Computed values

When Au2/Co(0001) (unreacted with the surface) is calculated with RPBE (remark: the same calculation in r2SCAN+rVV10 missed its lab check), the energy of the heaped or upright form less the flat-lying form is 1.10 eV.

When an O atom (neighbours Ga at 1.85 Å (which has 4 O), Ga at 1.88 Å (4 O), In at 2.11 Å (5 O); 2.6 Å from the defect) at an O vacancy holding one H (charge -1; as H on metal; the missing O was bonded to 2 In and 1 Ga; nearest metals Ga at 2.0 Å, In at 2.6 Å, In at 2.9 Å, Ga at 2.9 Å and Zn at 3.3 Å) in a-InGaZnO4 at a low density of 5.53 g/cm³ is calculated with DFT (r2SCAN) (remark: such values missed their lab check; a learned potential made the glass; metals trap two of the electrons, and in HSE06 such forms are almost never as stable as charge +1), the quadrupole coupling C_Q of ¹⁷O is 5.22 MHz and the field-gradient asymmetry η is 0.18.

When silver at the coincidence-lattice interface between the (001) faces of Mo and TiN (one solute atom per 0.79 nm², with TiN strained -0.7% and -0.7% to fit a 8:9 surface-cell match at 45° rotation) is calculated with DFT (r2SCAN) (remark: this method missed its lab check; an idealized interface, with no sites tried inside the TiN), the Rice-Wang change in the work of separation per solute atom (negative if embrittling) (solute on the TiN fracture surface) is 1.83 eV and the change in the work of separation per area (solute on the TiN fracture surface) is 0.37 J/m².

When CO2* → CO* + O* on Rh(111) at a CO precoverage of 6.0 nm⁻² (1.01 nm² surface supercell) is calculated with rev-vdW-DF2, the O-C distance in the transition state (breaking bond) is 1.80 Å, the magnitude of the transition state's imaginary frequency (rigid slab) is 423 cm-1, the net Bader charge on the adsorbate in the transition state is -0.63 e and the zero-point correction to the forward barrier is -0.07 eV.